crystal & space group & system & functional & remark & result \\
\hline
SiCl$_3$F adsorbate on PtSi(011) with Si termination, indexed with axes b < a < c & - & - & r2SCAN+rVV10//rev-vdW-DF2 & the same calculation in rev-vdW-DF2 missed its lab check & adsorption energy (negative if bound) -0.42 eV; formation energy (against HF(g), SiH4(g), HCl(g) and H2(g)) -4.29 eV \\
hydroxylated monoclinic-phase HfO$_2$($\bar{1}$11) with a terminal OH density of 2.3 nm⁻², a bridging OH density of 2.3 nm⁻² and 2.3 H$_2$O per nm² & - & etch step HF(g) → F (on 1 Hf) + H (on 1 O) (HF splitting its H-F bond, starting over Hf and O), A = 1.31 nm² per surface cell & rev-vdW-DF2//r2SCAN+rVV10 & not checked against measurements & adsorption energy before reaction (negative if bound) -0.69 eV; reaction energy (from the separated reactants to the product) -1.41 eV; energy of the same dissociation (from the separated reactants to its lowest product found, which may be bonded otherwise than in the equation) -1.42 eV \\
lead zirconate titanate 50/50 (Pb$_2$ZrTiO$_6$) & R3m & gallium-for-titanium substitution, chemical potentials referenced to the elemental phases & rev-vdW-DF2 with HSE06 band edges & not checked against measurements & formation energy with Fermi level in mid gap 4.19 eV; most stable charge with Fermi level in mid gap -1 e \\
monoclinic-phase WO$_3$(001) with no adsorbates & - & reaction SiMe3(NMe2) → SiMe3* + NMe2* (dissociative adsorption), lateral cell area of 1.08 nm² & HSE06-D3(BJ)//r2SCAN+rVV10 & r2SCAN+rVV10 missed its lab check on barriers; the path was followed in a higher electronic state & activation barrier (from the adsorbed state) 2.07 eV; transition-state energy (relative to the separated reactants) 1.03 eV; overall barrier (largest rise from any state to a later one) 2.07 eV \\
C$_2$H$_5$/Al$_3$Ti(110) adlayer system with Al termination & - & lateral cell area: 1.4 nm² & rev-vdW-DF2 & the surface itself rearranges; at best metastable in rev-vdW-DF2; may be far too high, as forms that rebuild the surface were set aside & work function (7.1 per nm²) 4.22 eV; work function (10.0 per nm²) 3.95 eV \\
the gas-phase ligand exchange SiHCl3 + Zn(C2H5)2 → SiCl3CH2CH3 + ZnH(C2H5) & - & - & ωB97M-V on a saddle from the learned potential OrbMol-v2 & not checked against measurements; DFT didn't confirm this saddle & transition-state electronic energy relative to the separated reactants (singlet path) 291.2 kJ/mol \\
Si(111), with one H on each top Si atom, then modified (added HF: 5.2 per nm²) & - & recoil ejection of SiF3 from the surface, kick along the outward normal to the group SiF3 as a whole, which has 1 Si-Si bond to the surface and whose Si lies 1.13 Å below the highest atom, 1.15 nm² cell at 0 K, one trajectory after a recoil of 6.271 eV & r2SCAN molecular dynamics & - & force pulling the SiF3 back (at 14.8 fs) 1.35 eV/Å; force pulling the SiF3 back (at 28.3 fs) 1.84 eV/Å; force pulling the SiF3 back (at 43.3 fs) 2.05 eV/Å; force pulling the SiF3 back (at 61.3 fs) 2.16 eV/Å; force pulling the SiF3 back (at 82.3 fs) 2.20 eV/Å; force pulling the SiF3 back (at 109.3 fs) 1.62 eV/Å \\
interstitial H near the interface of SiO$_2$ on the polar faces of 4H-SiC & - & 0.6 Å into the amorphous SiO2 from interface 1, the Si face, (0001), of 4H-SiC against SiO2, bonded to 1 Si at charge +1, bonded to 1 Si at charge -1 & HISS & one site in one model; shallow levels aren't counted & stable charge with the Fermi level at the VBM of 4H-SiC 1 e; stable charge with the Fermi level at the CBM of 4H-SiC -1 e \\
P42/nmc Hf$_{0.5}$Zr$_{0.5}$O$_2$ containing 3.12 cation% La, 3.12 cation% Ga and compensating vacancies on 1.56% of O sites & - & no applied stress, one SQS realization with cell contents Hf$_{15}$Zr$_{15}$LaGaO$_{63}$ & GGA-PBEsol & the same calculation in r2SCAN+rVV10 missed its lab check & energy relative to the polar Pca21 phase 9.0 meV per formula unit \\
H_fcc/Ru(0001) at θ_H = 1 & - & C atom (in C6H16N, which has no bond to the surface; bonded to 2 H, N and C; one of 3 alike) of reacted NEt3 (turned into C6H16N (with H from the slab, with no bond to the surface)), adsorbed at an areal density of 0.99/nm² & r2SCAN on r2SCAN+rVV10 geometries & other products may be lower; the hole is probably overscreened in this small cell; a charge-transfer final state, so the main line may lie higher & Bader charge of C (with the core hole, counting its charge) -0.78 e; adsorbate's gain of Bader electrons with the core hole (which overstates the charge transfer) 0.53 \\
amorphous InZnO_x (In/Zn = 1/2) & - & O atom (bonded to 1 In and 3 Zn at 1.88 to 2.09 Å), pristine, quenched model 2 & HSE06 on r2SCAN geometries & such values missed their lab check; a learned potential made the glass & quadrupole coupling C_Q of ¹⁷O 2.38 MHz \\
(001) silicon with HfO$_2$ over an interlayer of SiO$_2$ & - & mean line of the regular O atoms inside the amorphous SiO2 on the channel's upper face in a stack & HSE06 ΔSCF & one small model of the interface & core-level O 1s binding energy (from the valence band maximum of Si, calibrated to one measured line) 531.96 eV \\